With DFT (PBEsol), we obtain for AlIn2ScO6 (No. 146) a stiffness matrix element C33 of 255.9 GPa, a stiffness matrix element C44 of 75.08 GPa, a VRH Poisson's ratio of 0.310, a polycrystalline longitudinal sound velocity of 7.042 km/s, a vt (polycrystal) of 3.691 km/s and a Debye temperature ΘD from the average sound velocity of 548.0 K. Calculations on L12 Pt3In (Pm-3m) with r2SCAN+rVV10 yield a density of electronic states g(E) within roughly 0.2 eV on either side of the Fermi level of 0.744 states/eV per atom and an average Fermi velocity of 4.022 10⁵ m/s.